Computed values

| Compound | System | Functional | Remark | Result |
|---|---|---|---|---|
| amorphous-phase InGaZnO₄ | O atom (bonded to 1 In, 1 Ga and 1 Zn; 1.76 Å from the defect) at interstitial H (charge +1; as a hydroxyl; nearest metals Zn at 2.3 Å, Ga at 2.5 Å, Zn at 2.6 Å, Ga at 2.7 Å and Zn at 3.4 Å) | r2SCAN | not checked against measurements; a learned potential made the glass; without the cell's charged background, about 0.2 eV higher per unit of positive charge; with the core hole its sign may differ | initial-state O 1s binding-energy shift (relative to its element's mean in the defect-free film) 0.18 eV; initial-state O 1s binding-energy shift (relative to the same atom without the defect) 0.53 eV |
| SbH₂⁻ formation by electron attachment to gas-phase SbH₂Br with loss of a neutral bromine atom | - | B2GP-PLYP-D3(BJ)//ωB97X-D3(BJ) | not checked against measurements | thermochemical threshold energy at 0 K 1.42 eV |
| InGaZnO₄ in the R3m structure with 11.1% Ta occupancy of the Ga positions (dopant density 1.4×10²¹ cm⁻³) | Ga and Zn each in their own layers, periodic dopant array in the neutral charge state, lattice constrained to that of the undoped crystal (r2SCAN) | r2SCAN | not checked against measurements | mean linear lattice strain if the cell were freed 0.773 %; lattice strain along c if the cell were freed 0.509 %; lattice strain perpendicular to c if the cell were freed 0.905 %; linear lattice strain per dopant density 5.67 Å³; calculated change in the band gap from the dopants' lattice strain alone -0.083 eV |
| Si-O bond cleavage in SiH₃-OH by HF₂⁻ in aqueous solution | microsolvated by 3 extra waters, 1 mol/L etchant, associative route | PBE0-D3(BJ)/SMD//B3LYP-D4 | this method missed its lab check; the change with temperature is unreliable | log10 of the Eyring rate per bond in s⁻¹ (80 °C, 1 mol/L of etchant) 3.0 |